Simulation summary

Calculations on SbTeSe4 (space group P2/m) (elements: metals) with r2SCAN+D4 yield a lowest antisite pair formation energy of 0.01 eV.
Calculations on CuMg14AlO16 (space group Pmmm) with r2SCAN meta-GGA yield a lowest antisite pair formation energy of -0.27 eV.
With r2SCAN meta-GGA, we obtain for platinum germanide (PtGe4) (space group Ccce) a lowest antisite pair formation energy of 1.87 eV.
Calculations on Zr2Co2Ga intermetallic (space group P4/mbm) (elements: metals) with r2SCAN meta-GGA yield a lowest antisite pair formation energy of 0.82 eV.
With r2SCAN+rVV10, we obtain for bismuth platinum sulfide (BiPtS) (space group P2_13) (remark: another defect is cheaper) a lowest antisite pair formation energy of 2.75 eV.
Calculations on Gd2TeO6 (space group P2_12_12_1) with r2SCAN meta-GGA yield a lowest antisite pair formation energy of 4.79 eV.
Calculations on ScRh7 (space group Fm-3m) with r2SCAN meta-GGA yield a lowest antisite pair formation energy of 1.65 eV.
Calculations on lithium calcium phosphide (Li4CaP2) (space group R-3m) with r2SCAN meta-GGA yield a lowest antisite pair formation energy of 1.29 eV.
With r2SCAN meta-GGA, we obtain for Ag2MgGeTe4 (space group I-42m) a lowest antisite pair formation energy of 0.07 eV.
With r2SCAN meta-GGA, we obtain for half-Heusler TmNiSb (remark: another defect is cheaper) a lowest antisite pair formation energy of 7.02 eV.
With HSE06 hybrid DFT, we obtain for Cu2BeGeS4 (space group I-4) (elements: metals) a lowest antisite pair formation energy of 0.66 eV.
Calculations on strontium copper arsenide (SrCu2As2) (space group I4/mmm) with r2SCAN+rVV10 yield a lowest antisite pair formation energy of 1.72 eV.
Calculations on HfIr3 intermetallic (space group Pm-3m) with r2SCAN meta-GGA yield a lowest antisite pair formation energy of 3.20 eV.
Calculations on indium tin telluride (InSnTe) (space group R-3m) with r2SCAN+rVV10 yield a lowest antisite pair formation energy of 0.83 eV.
Calculations on Cu2GeTe2Se (space group Cc) (elements: metals) with r2SCAN meta-GGA yield a lowest antisite pair formation energy of 0.69 eV.
With HSE06 hybrid DFT, we obtain for silver zinc gallium sulfide (AgZnGaS3) (space group Cm) a lowest antisite pair formation energy of 0.20 eV.